Calculated properties

formula  symmetry  theory  energy of formation [eV per atom]
hexagonal FeHfGe  P-62m, No. 189  r²SCAN  -0.54